gas-phase reaction SnMe3(NEt2) → SnHMe3 + EtN=CHMe; r2SCAN-D4//PBE0-D3(BJ) (remark: not checked against measurements); reaction enthalpy at 298 K 69.8 kJ/mol